Calculated properties

## BaSb (space group P-62m)
r²SCAN+rVV10 and r²SCAN results
remark: signs depend on the cell's orientation
piezoelectric stress coefficient e11: -0.04 C m⁻²

## BaAg2SiTeSe3 (space group P1)
r²SCAN+rVV10 and r²SCAN results
remark: signs depend on the cell's orientation
piezoelectric stress coefficient e11: 0.25 C m⁻²
piezoelectric stress coefficient e12: 0.03 C m⁻²
piezoelectric stress coefficient e13: 0.17 C m⁻²
piezoelectric stress coefficient e14: -0.01 C m⁻²
piezoelectric stress coefficient e15: 0.02 C m⁻²
piezoelectric stress coefficient e16: -0.03 C m⁻²

## AgBiCu2F8 (space group I422)
r²SCAN and HSE06 results
remark: signs depend on the cell's orientation
piezoelectric stress coefficient e14: -0.50 C m⁻²

## AgB4O6F (space group C2)
r2SCAN results
remark: signs depend on the cell's orientation
piezoelectric stress coefficient e14: -0.01 C m⁻²
piezoelectric stress coefficient e16: 0.05 C m⁻²
piezoelectric stress coefficient e21: 0.14 C m⁻²
piezoelectric stress coefficient e22: -0.17 C m⁻²
piezoelectric stress coefficient e23: 0.04 C m⁻²
piezoelectric stress coefficient e25: 0.02 C m⁻²

## Ga4SnS7 (space group Pc)
r2SCAN results
remark: signs depend on the cell's orientation
piezoelectric stress coefficient e31: -0.12 C m⁻²
piezoelectric stress coefficient e32: 0.11 C m⁻²
piezoelectric stress coefficient e33: -0.25 C m⁻²
piezoelectric stress coefficient e35: -0.05 C m⁻²

## Ca2V3O8 (space group P63)
r²SCAN+U and HSE06 results
remark: signs depend on the cell's orientation
piezoelectric stress coefficient e14: -1.31 C m⁻²
piezoelectric stress coefficient e15: 0.41 C m⁻²
piezoelectric stress coefficient e31: 0.37 C m⁻²
piezoelectric stress coefficient e33: 0.28 C m⁻²

## Cu2ZnSiTeS3 (space group Cm)
r2SCAN results
remark: signs depend on the cell's orientation
piezoelectric stress coefficient e11: -0.03 C m⁻²
piezoelectric stress coefficient e12: -0.02 C m⁻²
piezoelectric stress coefficient e13: -0.07 C m⁻²
piezoelectric stress coefficient e15: 0.07 C m⁻²
piezoelectric stress coefficient e24: -0.04 C m⁻²
piezoelectric stress coefficient e26: -0.01 C m⁻²

## Mg2Ge2As3P (space group C2)
r2SCAN results
remark: signs depend on the cell's orientation
piezoelectric stress coefficient e14: 0.06 C m⁻²
piezoelectric stress coefficient e16: -0.09 C m⁻²
piezoelectric stress coefficient e21: -0.04 C m⁻²
piezoelectric stress coefficient e22: -0.01 C m⁻²
piezoelectric stress coefficient e23: 0.10 C m⁻²
piezoelectric stress coefficient e25: 0.02 C m⁻²

## MgZnSe2 (space group Cm)
r²SCAN+rVV10 and r²SCAN results
remark: signs depend on the cell's orientation
piezoelectric stress coefficient e11: 0.17 C m⁻²
piezoelectric stress coefficient e12: -0.05 C m⁻²
piezoelectric stress coefficient e13: -0.11 C m⁻²
piezoelectric stress coefficient e15: 0.07 C m⁻²
piezoelectric stress coefficient e24: -0.17 C m⁻²
piezoelectric stress coefficient e26: -0.07 C m⁻²

## SnSb2Se5 (space group P1)
r²SCAN+rVV10 and r²SCAN results
remark: signs depend on the cell's orientation
piezoelectric stress coefficient e11: -0.05 C m⁻²
piezoelectric stress coefficient e12: 0.00 C m⁻²
piezoelectric stress coefficient e13: 0.02 C m⁻²
piezoelectric stress coefficient e14: 0.09 C m⁻²
piezoelectric stress coefficient e15: -0.02 C m⁻²
piezoelectric stress coefficient e16: 0.03 C m⁻²

## β-AgVO3 (space group Cm)
r2SCAN results
remark: signs depend on the cell's orientation
piezoelectric stress coefficient e11: 0.00 C m⁻²
piezoelectric stress coefficient e12: 0.11 C m⁻²
piezoelectric stress coefficient e13: 0.14 C m⁻²
piezoelectric stress coefficient e15: -0.02 C m⁻²
piezoelectric stress coefficient e24: 0.30 C m⁻²
piezoelectric stress coefficient e26: 0.00 C m⁻²

## TiMnIrGe (space group F-43m)
r2SCAN results
remark: signs depend on the cell's orientation
piezoelectric stress coefficient e14: -0.54 C m⁻²